Computed values

We ran HSE06 on r2SCAN geometries on an O atom (bonded to 4 In at 2.17 to 2.36 Å) in a-In₂O₃ (defect-free, quenched sample 4) (remark: such values missed their lab check; a learned potential made the glass) and found that its ¹⁷O NMR quadrupolar coupling parameter C_Q is 2.71 MHz.
When Ru₂Si in Pnma (0.2 at.% excess Si) is calculated with r2SCAN + transition-state theory with r2SCAN vibrations (remark: this method missed its lab check on diffusion in compounds; a lower path may exist), the Arrhenius activation energy of the c-axis mass-transport diffusion coefficient of Si (not the tracer coefficient) at 300 °C is 2.31 eV, the base-10 logarithm of the net-transport diffusion coefficient of silicon along [001], as distinct from its tracer value, in cm²/s at 100 °C is -36.0, the base-10 logarithm of the net-transport diffusion coefficient of silicon along [001], as distinct from its tracer value, in cm²/s at 300 °C is -25.1, the base-10 logarithm of the net-transport diffusion coefficient of silicon along [001], as distinct from its tracer value, in cm²/s at 400 °C is -22.1, the D_0,c(Si), net-transport diffusivity, not tracer is 2e-05 cm²/s and the activation volume for net-transport (non-tracer) diffusion of Si along the c axis is 0.88 atomic volumes.
We ran optB88-vdW//rev-vdW-DF2 on Magnéli phase V₅O₉ (remark: open d shells are described poorly without a U; only collinear orders in a small cell were searched) and found that its net magnetic moment per f.u. is 7 μB and its largest atomic magnetic moment is 1.49 μB.
We ran transition-state theory on optB88-vdW//r2SCAN+rVV10 on tris(dimethylamino)(methyl)silane adsorbed on clean TiN(100) (1.16 nm² cell) (remark: not checked against measurements) and found that its Arrhenius activation energy for molecular desorption (250 °C) is 1.12 eV, its base-10 logarithm of the rate constant for desorption of the intact molecule in s⁻¹ at 150 °C is 7.8, its base-10 logarithm of the rate constant for desorption of the intact molecule in s⁻¹ at 250 °C is 10.4 and its base-10 logarithm of the rate constant for desorption of the intact molecule in s⁻¹ at 350 °C is 12.1.
When the As-S pair (As_Si–S_O) in α-quartz SiO₂ in P3₂21 (charge +1) is calculated with DFT (r2SCAN) (remark: such values missed their lab check), the initial-state shift in O 1s core-electron binding energy (ΔCEBE) from its perfect-crystal value, for a single atom 2.2 Å from the defect center is 2.13 eV, the initial-state shift in O 1s core-electron binding energy (ΔCEBE) from its perfect-crystal value, for a single atom 2.3 Å from the defect center is 2.23 eV, the initial-state shift in O 1s core-electron binding energy (ΔCEBE) from its perfect-crystal value, for a single atom 2.4 Å from the defect center is 2.36 eV, the initial-state shift in Si 2p core-electron binding energy (ΔCEBE) from its perfect-crystal value, for a single atom 2.7 Å from the defect center is 1.23 eV, the initial-state shift in O 1s core-electron binding energy (ΔCEBE) from its perfect-crystal value, for a single atom 3.1 Å from the defect center is 0.99 eV and the initial-state shift in Si 2p core-electron binding energy (ΔCEBE) from its perfect-crystal value, for a single atom 3.2 Å from the defect center is 1.17 eV.
We ran r2SCAN with HSE06 band edges on As on Ga's site in GaAl7N8 in Cm (an ordered alloy) and found that its highest stable charge q is 2 e and its lowest stable charge state is -2 e.
When a-InGaZnO (In:Ga:Zn = 3:2:1) with one O atom replaced by F (at an O site originally bonded to Ga at 2.00 Å, In at 2.15 Å, In at 2.17 Å, In at 2.23 Å, Fermi level at the conduction band minimum, against ½F2 and ½O2) is calculated with HISS (remark: a learned potential made the glass; not checked against measurements; one site in one model; includes a lasting rearrangement of the glass), the E_form, charge state -1 is -0.01 eV.
We ran a collision-limit estimate on ωB97M-V//PBE0-D3(BJ) with Lindemann falloff on the gas-phase reaction SiI2(CH3)2 → SiI(CH3)2 + I (remark: not checked against measurements) and found that its log10 of the upper limit to the rate constant in s⁻¹ at 300 °C in 100 Pa of N₂ is -11.4.